Computed values

Formula  Space group  Theory  Computed band gap [eV]
RuNi<sub>2</sub>AgO<sub>6</sub>  R3, #146  HSE06  1.2
Fe<sub>3</sub>Mn<sub>3</sub>BaO<sub>11</sub>  Cmcm, #63  r²SCAN+U  0.9
UCs<sub>2</sub>Te<sub>4</sub>  I4/mmm, #139  HSE06  0.0
Cs5H3At2  C2/m  HSE06  3.7
SnRhF<sub>6</sub>  P-1, #2  HSE06  2.9
Tl2MnPaS4  P2/m  HSE06  0.0
KCdAu<sub>3</sub>C<sub>6</sub>N<sub>6</sub>  P312, #149  HSE06  3.0
In<sub>4</sub>CdSb<sub>4</sub>Se  R3m, #160  HSE06  0.3